Computed values

Q: What does PBEsol on r²SCAN geometries give for Be impurity in orthorhombic rhodium monosilicide in Pnma (chemical potentials bounded by the elemental phases or spontaneous vacancy formation, competing compounds not considered) (remark: not checked against measurements)?
A: The activation energy for interstitial diffusion at equilibrium under Rh-rich conditions, referenced to the most stable site is 2.64 eV and the activation energy for interstitial diffusion at equilibrium under Si-rich conditions, referenced to the most stable site is 1.70 eV.

Q: What does PBEsol on HSE06 geometries give for Sc_Mg-Ti_Mg in B1 magnesium monoxide (charge +1, spin 1, about C2v symmetry, nucleus: Ti with 6 O at 2.13 to 2.16 Å, part of the defect and with the most spin) (remark: not checked against measurements)?
A: The ⁴⁷Ti quadrupolar coupling constant is -32.5 MHz.

Task: estimate the r²SCAN+rVV10 result for monoclinic (P21/c) Hf0.5Zr0.5O2 with Sn on 6.25% of the cation sites (clamped to the polar phase's (111) plane at -2% biaxial strain, in its own lowest orientation, one quasi-random Hf15Zr15Sn2O64 cell) (remark: not checked against measurements; the monoclinic phase is strongly distorted).
Answer: theoretical energy gap (counting any defect levels) 4.64 eV

Q: What does rev-vdW-DF2 give for H₂* dissociation to 2 H* on RhAl(110) (Al/Rh termination, 3.0 N(CH₃)₂/nm² precoverage) (periodic surface cell of 1.01 square nanometres) (remark: this method missed its lab check on clean surfaces' barriers)?
A: The reverse barrier referenced to the products adsorbed separately is 0.69 eV, the transition-state energy referenced to the vapor-phase reactant is -0.29 eV and the transition-state energy relative to that on the clean surface, both referenced to the gas phase is 0.22 eV.

Q: What does transition-state theory on HSE06-D3(BJ)//r²SCAN+rVV10 give for the ligand transfer F* + AlH(CH3)2 → H* + AlF(CH3)2, which hands H to a top Al atom (originally bonded to 3 O and 3 F) on fluorinated α-Al2O3(0001), with 15.3 F per nm² (1.37 nm² cell) (remark: r2SCAN+rVV10 missed its lab check on barriers; a lower path may exist)?
A: The log10 of the gas-surface reaction rate per open site in s⁻¹ at 1 Torr and 150 °C, gas phase as the initial state is -14.5, the log10 of the gas-surface reaction rate per open site in s⁻¹ at 1 Torr and 250 °C, gas phase as the initial state is -11.6, the log10 of the gas-surface reaction rate per open site in s⁻¹ at 1 Torr and 350 °C, gas phase as the initial state is -9.5, the log10 of the surface reaction rate constant in s⁻¹ at 150 °C, from the adsorbed state is -7.4, the log10 of the surface reaction rate constant in s⁻¹ at 250 °C, from the adsorbed state is -3.6 and the log10 of the surface reaction rate constant in s⁻¹ at 350 °C, from the adsorbed state is -1.1.

Q: What does DFT (PBEsol) give for the band of the symmetric Mo-O stretch of O bonded to Hf and Mo (one mode per cell) at the reacting site after the step O-MoO2Cl* + H2O → O-MoO2(OH)* + HCl (earlier: MoO2Cl2 binds at O-H and loses Cl as HCl) on hydroxylated monoclinic HfO2(-111), with 2.3 terminal OH and 2.3 bridging OH per nm² (1.3 nm² cell) (remark: the product may have lower forms)?
A: The average length of the bonds undergoing the stretching vibration is 1.765 Å.

Q: What does DFT (r2SCAN) give for the 11 O atoms (those within 4 Å of the defect) at interstitial H (charge -1; as H on metal; nearest metals Zn at 1.6 Å, In at 1.9 Å, In at 2.3 Å, Zn at 3.0 Å and Zn at 3.5 Å) in amorphous multicomponent oxide with In, Ga and Zn cations in a mole ratio of 3:1:1 (remark: not checked against measurements; a learned potential made the glass; usually not the lowest form at this charge; without the cell's charged background, about 0.2 eV higher per unit of positive charge)?
A: The initial-state contribution to the mean oxygen 1s binding-energy shift from the same atoms in the absence of the defect is -0.15 eV.

Task: estimate the PBE0-D3(BJ)//ωB97X-D3(BJ) result for the reaction of VOCl₃ with SiH₂Cl₂ to form VO(SiHCl₂)Cl₂ and HCl in the gas phase (remark: not checked against measurements).
Answer: enthalpy of the singlet transition state relative to the separated reactants at 298 K 140.6 kJ/mol

Q: What does RPBE on rescaled PBEsol geometries give for a free-standing 0.59 nm diameter [100] nanowire of Ni in Fm-3m (9 atoms per repeat)?
A: The largest local magnetic moment on any atom is 0.83 μB, the min. on-site moment μ_min (negative if antiparallel to μ_max) is 0.73 μB and the signed sum of atomic magnetic moments in the 9-atom cell is 7.01 μB.

Q: What does r²SCAN+rVV10 with HSE06 band edges give for H_Te in zinc-blende cadmium(II) telluride in F4̄3m (remark: this method missed its lab check)?
A: The highest thermodynamically stable charge state is 1 e and the lower end of the stable charge-state range is -1 e.

Task: estimate the hybrid DFT (HSE06) result for an O vacancy with added H near the interface of amorphous SiO₂ on β-Ga₂O₃(2̄01) (β-Ga₂O₃, 1.0 Å from interface 1) (remark: one site in one model; the passivant doesn't stay bonded at the defect; its depth differs with its charge; not checked against measurements).
Answer: binding energy (positive if bound) relative to interstitial H 5.2 Å into the β-Ga2O3 (Fermi level at the CBM of β-Ga2O3) 0.90 eV

Task: estimate the harmonic transition-state theory on RPBE//rev-vdW-DF2 result for the dissociation of adsorbed CH₃CH₂I into adsorbed CH₃CHI and H on CH₂CHCHCH₂-precovered Mo(110) (1.8 CH₂CHCHCH₂ per nm²) (periodic surface cell of 1.12 square nanometres) (remark: the layer has a lower arrangement that the search missed; any barrier to entering the layer is left out; only an estimate, as no saddle converged; may be too fast, as any rise to the separated fragments isn't counted; a reactant or product has no intact minimum; further bonds break past the saddle).
Answer: log10(reaction probability per collision from the gas) at 300 °C, site blocking by the layer ignored -4.6